Task: estimate the optB88-vdW//rev-vdW-DF2 result for the SiHCl3* → SiCl3* + H* step on PtSi(011) with Si termination, axes b < a < c, and 17.7 Pt per nm² preadsorbed (1.58 nm² cell) (remark: the same calculation in rev-vdW-DF2 missed its lab check on clean surfaces' barriers; the saddle is mainly another motion than the bond's breaking).
Answer: energy of the transition state relative to the gas-phase reactant -0.68 eV